1. tetragonal Ga₃Ir₄La₂Sb (P4̄m2): r2SCAN meta-GGA lightness in the CIE L*a*b* color space 77, CIE a* 2, b* 1, chroma C* 3
2. tetragonal As₂Rh₂Sr (P4/nmm): r2SCAN meta-GGA lightness in the CIE L*a*b* color space 75, CIE a* 0.00, b* 7, chroma C* 7
3. Ca5Pd6Ge6 (Im-3m): r2SCAN meta-GGA lightness in the CIE L*a*b* color space 75, CIE a* -11, b* 6, chroma C* 12
4. tetragonal CrFe₂Ni (I4̄m2): r2SCAN meta-GGA lightness in the CIE L*a*b* color space 81, CIE a* 2, b* -2, chroma C* 2
5. tetragonal NiRhSi₂ (P4mm): r2SCAN meta-GGA lightness in the CIE L*a*b* color space 76, CIE a* 0.00, b* 4, chroma C* 4
6. orthorhombic NiSe₃Ta (Ama2): r2SCAN+rVV10 lightness in the CIE L*a*b* color space 68, CIE a* 0.00, b* 2, chroma C* 2
7. monoclinic Cu₉Ti (C2/m): r2SCAN meta-GGA lightness in the CIE L*a*b* color space 85, CIE a* -3, b* 2, chroma C* 3
8. monoclinic MoTi₂ (C2/m): r2SCAN meta-GGA lightness in the CIE L*a*b* color space 78, CIE a* 2, b* 0.00, chroma C* 2